When the Mg-La-Sn compound MgLaSn [I4/mmm, #139] is calculated with MS-PBEl (remark: doubtful: the average over energy may be far from the value at the Fermi level itself, and can even change the other way), the density of states N(E) averaged over approximately E_F ± 0.2 eV is 0.494 states/eV per atom.

When ZrTiFe2 [P4/mmm] is calculated with rSCAN, the density of states N(E) averaged over approximately E_F ± 0.2 eV is 0.277 states/eV per atom.

When Y₂ZrN₃ (yttrium zirconium nitride) [P3̄m1, #164] (at p = 16 GPa) is calculated with MS-B86bl, the density of states N(E) averaged over approximately E_F ± 0.2 eV is 0.172 states/eV per atom.

When PtPd2 [P-3m1] (+3% biaxial strain in the (0001) plane) is calculated with r2SCAN, the density of states N(E) averaged over approximately E_F ± 0.2 eV is 1.794 states/eV per atom, the Fermi-surface average of v_F is 3.158 10⁵ m/s, the strain energy per atom is 23.22 meV per atom and the average of the two in-plane principal stresses (tension taken as positive) is 7.770 GPa.

We ran PBEsol on NiVP₂ (nickel vanadium phosphide) [P6₃/mmc, #194] and found that its density of states N(E) averaged over approximately E_F ± 0.2 eV is 0.523 states/eV per atom, its Voigt–Reuss–Hill shear modulus is 102.3 GPa, its Young's modulus (Voigt–Reuss–Hill average) is 260.6 GPa, its single-crystal elastic constant C11 is 283.9 GPa, its single-crystal elastic constant C12 is 130.0 GPa and its single-crystal elastic constant C13 is 140.5 GPa.

When Cu₂MgOSiTe₃ [Cm, #8] is calculated with PBEsol, the density of states N(E) averaged over approximately E_F ± 0.2 eV is 0.024 states/eV per atom.

We ran LDA on Sr₂HfAlO₆ (strontium hafnium aluminum oxide) [Fm3̄m, #225] and found that its density of states N(E) averaged over approximately E_F ± 0.2 eV is 0.447 states/eV per atom.

We ran PBEsol on Y₂HfN₃ (yttrium hafnium nitride) [I4/mmm, #139] and found that its density of states N(E) averaged over approximately E_F ± 0.2 eV is 0.180 states/eV per atom, its Voigt–Reuss–Hill shear modulus is 148.6 GPa, its Young's modulus (Voigt–Reuss–Hill average) is 357.3 GPa, its single-crystal elastic constant C11 is 390.3 GPa, its single-crystal elastic constant C12 is 127.5 GPa and its single-crystal elastic constant C13 is 84.16 GPa.

When ZrCr2 [Fd-3m] (on the lattice of NbCr2) is calculated with LDA, the density of states N(E) averaged over approximately E_F ± 0.2 eV is 0.655 states/eV per atom and the largest single-site spin moment (m_max) is 0.000 μB.

We ran HISS on the Ti-Ni-Cu-Al compound TiNiCuAl [P6̄m2, #187] (constrained to the ZrNiCuAl lattice) and found that its density of states N(E) averaged over approximately E_F ± 0.2 eV is 0.542 states/eV per atom.

When Sn2PbSi [P-6m2] (-3% uniaxial strain along [0001], other dimensions held) is calculated with r2SCAN (remark: doubtful), the density of states N(E) averaged over approximately E_F ± 0.2 eV is 0.160 states/eV per atom.

We ran AM05 on CoSi (cobalt silicide) [Immm, #71] and found that its density of states N(E) averaged over approximately E_F ± 0.2 eV is 0.556 states/eV per atom and its Fermi-surface average of v_F is 3.028 10⁵ m/s.